DFT results

Q: What does LAK on r2SCAN geometries give for a Ga atom (bonded to 5 O; 3.71 Å from the defect) at an O vacancy (charge +2; the missing O was bonded to 1 In and 2 Ga; nearest metals Ga at 1.9 Å, Ga at 2.1 Å, In at 2.4 Å, In at 3.4 Å and In at 3.6 Å) in amorphous InGaO_x (In/Ga = 1/1) (remark: such values missed their lab check; a learned potential made the glass)?
A: The quadrupole coupling C_Q of ⁷¹Ga is -16.4 MHz.

Task: estimate the r2SCAN+rVV10//rev-vdW-DF2 result for the reaction AlH2(EtCp)* → AlH(EtCp)* + H* on Al-terminated NiAl(100) (remark: the same calculation in rev-vdW-DF2 missed its lab check; an adsorbate's ring lies on the surface, and has nearly left its metal).
Answer: activation barrier from the adsorbed reactant 0.73 eV